Computed values

At the HSE level, a V_O filled by two H in amorphous In-Ga-Zn-O, In:Ga:Zn = 4:1:1 (remark: a learned potential made the glass; not checked against measurements; in r2SCAN it would probably ionise first at some sites) shows a standard deviation of the minimum single-jump activation energy across sites (H hopping among metals, charge 0) of 0.29 eV.
According to RPBE//rev-vdW-DF2, the reaction cyclo[CCHCHCHCHCH]* → cyclo[CCCHCHCHCH]* + H* on Mo/N-terminated β-Mo2N(001) has an activation energy from the adsorbed reactant of 0.42 eV.
At the LAK on r2SCAN geometries level, an In atom (bonded to 5 O at 2.06 to 2.24 Å) in amorphous InGaZnO4 (cooled at 270 K/ps) (defect-free, quenched sample 8) (remark: such values missed their lab check, which had only other elements; a learned potential made the glass; the sign means little, as η is near 1) shows a C_Q (e²qQ/h) of ¹¹⁵In of 95 MHz.
At the r2SCAN+rVV10 level, a full inhibitor layer of butanal (bound by butanal → C4H7O* + ½ H2) on bare Co(0001) (1.47 nm² cell, 6.1 molecules per nm²) shows an average C-Co bond length to the surface of 2.03 Å, an average O-Co bond length to the surface of 2.11 Å, an average Bader partial charge of the largest surface-bound fragment of a molecule of -0.59 e and an inhibitor-induced change in the dipole moment of the cell, relative to the uninhibited surface, positive if its positive end points away from the surface of 1.29 e Å.
According to HSE06 on r2SCAN+rVV10 geometries, TiO₂ (brookite, 4 Zr in place of Ti per 8 f.u. cell) (disorder modeled by one quasirandom supercell at zero stress) (remark: the same calculation in r2SCAN+rVV10 missed its lab check; the brookite cell is partly reconstructed; these methods wrongly put other TiO2 phases below rutile; the brookite cell's phonons weren't tested) has an E − E_rutile of -51.8 meV per formula unit.
According to ωB97M-V//ωB97X-D3(BJ), gaseous TiF4(OH2) (name: aquatetrafluorotitanium) (remark: not checked against measurements) has an IE_v of 13.71 eV, a vertical electron affinity (VEA) of 0.39 eV, an AEA to a weakly bound anionic complex of fragments of 1.76 eV and a vertical electron detachment energy of the weakly bound anionic fragment complex of 3.31 eV.
According to HSE06 (relaxed in HSE06), O₂ as a molecular interstitial in an amorphous oxide with cation composition Ga:Zn = 5:1 (site beside a cavity, triplet O₂ when q = 0, no metal–O bond at either end) (remark: a learned potential made the glass; not checked against measurements, and a related check on crystals missed; one site in one model) has a trap depth E_c − E_t (−2/0) of 1.09 eV, a trap depth E_c − E_t (−1/0) of 1.31 eV and a trap depth E_c − E_t (−2/−1) of 0.87 eV.
At the HSE06-D3(BJ)//r2SCAN+rVV10 level, the etch step *Hf + *OH + HBr(g) → *Hf-Br + H2O(g) (HBr turning OH into H2O; once the site has reacted with 1 HBr) on bare (1̄11) surface of monoclinic HfO₂ (1.31 nm² surface cell) (remark: not checked against measurements) shows an activation energy from the adsorbed state of 0.13 eV, a TS energy relative to separated reactants of -0.41 eV and an E_a,rev (from the adsorbed products) of 0.58 eV.